First-principles data

[r2SCAN+rVV10] TlReOCl₄ (C2/m, No. 12): exfoliation energy = 15.8 meV/Å², exfoliation energy = 63 meV/atom, layer ionisation energy = 6.66 eV
[r2SCAN with HSE06 band edges] wakefieldite (YVO₄), vanadium on the Y site: unpaired electrons (charge +2) = 0.00, unpaired electrons (charge +1) = 1, unpaired electrons (charge 0) = 2, unpaired electrons (charge -1) = 3
[HSE06] YPtSb (F-43m), (110) surface, ending in YPtSb over YPtSb, from the bulk band edges: electron affinity = 2.95 eV
[r2SCAN+rVV10] SrEuI₄ (P2/m, No. 10): layer net moment = 7 μB per formula unit, layer thickness between outermost nuclei = 3.64 Å, layer strain when freed = -0.3 %, layer spacing in the crystal = 6.97 Å, shortest contact between layers = 4.29 Å
[r2SCAN+rVV10 with HSE06 band edges] C₁₀H₈CdN₆S₂ (Cmce, No. 64), H vacancy (V(H)), Wyckoff position 16g (0.11, 0.2, 0.06): transition level above valence band (+1/-1) = 1.64 eV, transition level below conduction band (+1/-1) = 1.51 eV
[r2SCAN] wurtzite GaN (P63mc), C on N's site next to Sn on Ga's site: transition level above valence band (+1/0) = -0.10 eV
[HSE06] 3C-SiC, complex of the Si vacancy and P substituting for Si (V(Si)–P(Si)) (remark: P_Si–v_Si(+1) can rearrange into a lower defect; P_Si–v_Si can rearrange into a lower defect; shallow levels aren't counted): highest stable charge = 1 e
[r2SCAN] Cr(100) surface (Im3̄m, No. 229), top layer Cr, then Cr: outer atoms move out from slab middle (Cr) = 0.02 Å
[r2SCAN] TaFeGe (Pnma), Fe and Ta on each other's sites, charge: 0: energy to exchange two nearby atoms = 1.54 eV
[r2SCAN+rVV10 with HSE06 band edges] Al₄(P₂S₆)₃ (C2, No. 5), Br substituting for S (Br(S)), growth environment most conducive to this defect, lattice site 4c (0.08, 0.02, 0.76): formation energy with Fermi level at valence band top (charge +1) = -0.17 eV, formation energy with Fermi level at valence band top (charge 0) = 1.74 eV, formation energy with Fermi level at valence band top (charge -1) = 3.81 eV
[r2SCAN+rVV10 with HSE06 band edges] Cs₂RbInP₂ (Ibam, No. 72), O substituting for P (O(P)) (remark: further charges may be stable): transition level above valence band (+1/-1) = 1.39 eV, transition level below conduction band (+1/-1) = 0.17 eV
[r2SCAN+rVV10 with HSE06 band edges] AgCuCdGeSe₄ (I4̄, No. 82), Cd vacancy (V(Cd)) (remark: further charges may be stable): transition level above valence band (0/-1) = 0.05 eV, transition level below conduction band (0/-1) = 0.76 eV, transition level above valence band (-1/-2) = 0.20 eV, transition level below conduction band (-1/-2) = 0.61 eV
[r2SCAN+rVV10 with HSE06 band edges] Ba₄TiSb₄ (P4₂/nmc, No. 137), Ba interstitial (Baᵢ) (remark: further charges may be stable): transition level above valence band (+2/+1) = 0.47 eV, transition level below conduction band (+2/+1) = 0.62 eV
[r2SCAN+rVV10] Ge₃SbSe₆(001) surface (P2₁/m, No. 11), top layer Se, then Ge and Se: work function = 5.22 eV
[HSE06] ZnAlON (Pmc2₁, No. 26), Zn vacancy (V(Zn)): transition level above valence band (0/-1) = 1.51 eV, transition level below conduction band (0/-1) = 1.93 eV, transition level above valence band (-1/-2) = 2.13 eV, transition level below conduction band (-1/-2) = 1.31 eV
[r2SCAN+rVV10] Ba₂GeP₂(010) surface (P2₁/c, No. 14), top layer Ba, then Ba and 2 P, from the bulk band edges: electron affinity = 1.89 eV
[HSE06] rutile GeO₂ (P4₂/mnm, No. 136), complex of N substituting for O and N substituting for O (N(O)–N(O)) (remark: the host may rearrange around N_O–N_O(+4)): transition level above valence band (+4/+3) = 0.71 eV, transition level below conduction band (+4/+3) = 3.03 eV
[r2SCAN] CrPdP(0001) surface (P6̄2m, No. 189), top layer Cr₃P, then Pd₃P₂: work function = 3.97 eV
[r2SCAN+rVV10] CuSn2Sb3 (Cc), (010) surface, ending in Sb over CuSnSb: work function = 4.58 eV
[r2SCAN with HSE06 band edges] AgGeSiP₃ (Cm, No. 8), Al substituting for Ge (Al(Ge)), at the allowed chemical potentials that minimize its formation energy (remark: Its formation energy is below zero at every Fermi level, so either the crystal takes up this defect in bulk, or a competing phase that would limit it isn't listed): formation energy with Fermi level in mid gap = -0.27 eV
[HSE06] Bi₂O₂S(103) surface (I4/mmm, No. 139), top layer O, then Bi, from the bulk band edges: electron affinity = 4.03 eV
[r2SCAN with HSE06 band edges] c-Zr₃N₄, N vacancy (V(N)) (remark: further charges may be stable): zero phonon line (electron capture at charge +3) = 0.90 eV, relaxation energy (electron capture at charge +3) = 0.45 eV, mean phonon energy (electron capture at charge +3) = 49 meV, lower bound on the Huang Rhys factor (electron capture at charge +3) = 9.2, classical barrier to nonradiative capture (electron capture at charge +3) = 0.11 eV, emission peak if radiative (electron capture at charge +3) = 0.45 eV
[r2SCAN] Hf₀.₉₅Ti₀.₀₅O₂ (P2₁/c, No. 14), random-alloy phase: mixing energy = 4.8 meV/atom, interaction parameter = 0.303 eV per shared site, density = 9.86 g/cm³, volume above Vegard's law = 0.1 %
[r2SCAN with HSE06 band edges] Ba₃Y₂O₆ (I4/mmm, No. 139), O vacancy (V(O)), at (0, 0.5, 0.08), Wyckoff 8g, synthesis conditions most conducive to this defect (remark: further charges may be stable): formation energy with Fermi level at valence band top (charge +2) = -5.48 eV, formation energy with Fermi level at valence band top (charge +1) = -2.60 eV, formation energy with Fermi level at valence band top (charge 0) = 1.07 eV